Computed values

Crystal & Space group & Theory & Result \\
\hline
Bi2 F7 O2 & C2/m & HSE06 hybrid DFT & calculated E_g 0.00 eV \\
ZnGaON & Pmc21 & r2SCAN meta-GGA & heat of formation -1.08 eV/atom \\
Cs2RbSnSb2 & Ibam & r²SCAN+rVV10 & unscreened free-electron (Drude) plasma energy 1.68 eV; smallest principal Drude plasma energy ħω_p 0.48 eV; energy of the lowest plasmon mode 0.81 eV; threshold photon energy ħω_ib for interband absorption 0.98 eV; width of the transparent window on the high-energy side of the plasmon 0.16 eV; solar energy absorption of an opaque layer 68 % \\
Ca5 F1 O12 V3 & P-1 & r²SCAN shifted to the HSE06 gap & refractive index at 589 nm in a direction 29° from the a axis 1.93; principal refractive index at 589 nm (33° from b) 1.94; refractive index at 25° from [001] at a wavelength of 589 nm 1.95 \\
Ba2 Bi1 O6 Y1 & C2/m & r2SCAN meta-GGA & electron effective mass m* 0.53 m0 \\
La1 Ni1 Si2 & Cmmm & r2SCAN meta-GGA & real dielectric function ε_1(633 nm) 1.5; imaginary part of the dielectric function at 633 nm 22 \\
Ca8AuP5 & I-4 & r2SCAN meta-GGA & electron effective mass m* 2.30 m0 \\
Cl4 Fr1 Tl3 & Cmmm & r²SCAN+rVV10 & electron effective mass m* 0.49 m0 \\
Dy1 Rb2 Se4 Tm1 & P2/m & r²SCAN+rVV10 & electron effective mass along b 0.46 m0; electron m* at 2° relative to the a axis 0.47 m0; electron effective mass at 2° from the normal to the ab plane 0.68 m0 \\
Ag2 K2 Te4 Ti1 & C222 & r²SCAN+rVV10 & valence-band separation E_v1 − E_v2 0.76 eV \\
At1 Br1 Ga1 & P1 & r²SCAN+rVV10 shifted to the HSE06 gap & principal refractive index at 589 nm (39° from b) 2.27; refractive index at 44° from [001] at a wavelength of 589 nm 2.42; refractive index at 589 nm in a direction 40° from the a axis 2.48 \\
As4 Ca1 Hf1 La2 & P2/m & r²SCAN+rVV10 & average Bader volume of Ca 13.4 Å^3; average Bader volume of La 22.4 Å^3; average Bader volume of Hf 15.4 Å^3; average Bader volume of As 32.9 Å^3 \\